InAgBa2 (P21/m) by r²SCAN -> imaginary part of the interband dielectric function at 3 eV 7.6, imaginary part of the interband dielectric function at 5 eV 3.0
Mg4PtAg3 (P4/mmm) by r²SCAN -> imaginary part of the interband dielectric function at 0.5 eV 68, imaginary part of the interband dielectric function at 0.75 eV 31, imaginary part of the interband dielectric function at 1 eV 23, imaginary part of the interband dielectric function at 1.25 eV 10, imaginary part of the interband dielectric function at 1.5 eV 9.2, imaginary part of the interband dielectric function at 2 eV 10
Au2Ba2SbAs (P-6m2) by r2SCAN+rVV10 -> imaginary part of the interband dielectric function at 0.5 eV 5.4, imaginary part of the interband dielectric function at 0.75 eV 10, imaginary part of the interband dielectric function at 1 eV 6.9, imaginary part of the interband dielectric function at 1.25 eV 5.9, imaginary part of the interband dielectric function at 1.5 eV 8.0, imaginary part of the interband dielectric function at 2 eV 18
Ba2Si (P-62m) by r²SCAN -> imaginary part of the interband dielectric function at 0.5 eV 6.7, imaginary part of the interband dielectric function at 0.75 eV 6.0, imaginary part of the interband dielectric function at 1 eV 13, imaginary part of the interband dielectric function at 1.25 eV 15, imaginary part of the interband dielectric function at 1.5 eV 18, imaginary part of the interband dielectric function at 2 eV 17
InZnIrLa2 (P21/m) by r²SCAN -> imaginary part of the interband dielectric function at 3 eV 12, imaginary part of the interband dielectric function at 5 eV 8.2
InAg2Mg (P4/mmm) by r²SCAN -> imaginary part of the interband dielectric function at 0.5 eV 80, imaginary part of the interband dielectric function at 0.75 eV 44, imaginary part of the interband dielectric function at 1 eV 45, imaginary part of the interband dielectric function at 1.25 eV 24, imaginary part of the interband dielectric function at 1.5 eV 19, imaginary part of the interband dielectric function at 2 eV 23
SrRuRh2Ga4 (R-3m) by r²SCAN -> imaginary part of the interband dielectric function at 0.5 eV 23, imaginary part of the interband dielectric function at 0.75 eV 35, imaginary part of the interband dielectric function at 1 eV 21, imaginary part of the interband dielectric function at 1.25 eV 24, imaginary part of the interband dielectric function at 1.5 eV 20, imaginary part of the interband dielectric function at 2 eV 19
NiTaCsS3 (P21/m) by r²SCAN -> imaginary part of the interband dielectric function at 3 eV 5.7, imaginary part of the interband dielectric function at 5 eV 5.0